DFT results

1. carbon [Fd-3m, cubic], nitrogen–silicon complex (NC–SiC), charge 0, spin 1/2, about Cs symmetry, nucleus: Si with 1 N at 1.65 Å and 3 C at 1.73 to 1.74 Å, part of the defect, 2.7 Å from the atom with the most spin: r2SCAN on HSE06 geometries (remark: the isotropic part lacks core polarization) ²⁹Si isotropic hyperfine coupling constant 0.13 MHz, ²⁹Si anisotropic HFCC A_aniso (A∥ = A_iso + 2A_aniso) -0.60 MHz